Hf$_{4}$TaN$_{4}$ [I4/m, No. 87] / a learned potential, quasi-harmonic to first order, on a structure that the potential relaxed and DFT didn't / average linear thermal expansion coefficient at 300 K (machine-learning potential): 5.7 10⁻⁶/K / average linear CTE (300–1000 K, MLIP): 6.7 10⁻⁶/K / Grüneisen γ (300 K, ML potential): 1.71 / thermal pressure coefficient at 300 K from a machine-learning potential: 4.48 MPa/K / MLIP-predicted coefficient of thermal expansion α$_{a}$ at 300 K: 6.1 10⁻⁶/K / α$_{b}$ (300 K, MLIP): 6.1 10⁻⁶/K
ordered In$_{0.5}$Al$_{0.5}$BO$_{3}$ [R$\bar{3}$, No. 148] / a learned potential, quasi-harmonic to first order, on a structure that the potential relaxed and DFT didn't / average linear thermal expansion coefficient at 300 K (machine-learning potential): 4.7 10⁻⁶/K / average linear CTE (300–1000 K, MLIP): 6.3 10⁻⁶/K / Grüneisen γ (300 K, ML potential): 1.04 / thermal pressure coefficient at 300 K from a machine-learning potential: 2.80 MPa/K / MLIP-predicted coefficient of thermal expansion α$_{a}$ at 300 K: 2.7 10⁻⁶/K / α$_{b}$ (300 K, MLIP): 2.7 10⁻⁶/K